Simulation summary

Within TASK, C on O's site near the interface of amorphous SiO2 on amorphous InGaZnO4 (model 2) (4.0 Å into the amorphous InGaZnO4 from interface 1) (remark: one site in one model; the glass itself may hold the carrier; includes a wider rearrangement of the stack; an unsure charge correction; the same calculation in HSE06 missed its lab check) is found to have a Fermi level above the amorphous InGaZnO<sub>4</sub> VBM at which charge states +4 and -2 have equal formation energy of 1.79 eV.
an O vacancy with added NH near the interface of amorphous Al2O3 on amorphous InGaZnO4 (1.5 Å into the amorphous InGaZnO4 from interface 1) was studied in DFT-r2SCAN (remark: one site in one model; a metastable level in HSE06; the glass itself may hold the carrier; the passivant doesn't stay bonded at the defect; includes a wider rearrangement of the stack; the same calculation in HSE06 missed its lab check), where its Fermi level above the amorphous InGaZnO<sub>4</sub> VBM at which charge states +4 and +3 have equal formation energy equals 0.57 eV.